DFT results

Compound & Space group & Case & Theory & Single-atom (Einstein) wavenumber (stiffest axis, with all other atoms held) [cm-1] & Single-atom (Einstein) wavenumber (middle axis, with all other atoms held) [cm-1] & Single-atom (Einstein) wavenumber (softest axis, with all other atoms held) [cm-1] \\
\hline
wurtzite AlN & - & hydrogen–oxygen complex (Hᵢ–O_{N}), charge 0, Cs symmetry, atom: the defect's O, with 4 Al and 1 H as neighbours & r²SCAN & 548 & 523 & 382 \\
HfSiO₄ & I4₁/amd & hydrogen–aluminum complex (Hᵢ–Al_{Si}), charge 0, C1 symmetry, atom: the defect's H, with 1 O and 1 Hf as neighbours & r²SCAN & 3286 & 1135 & 731 \\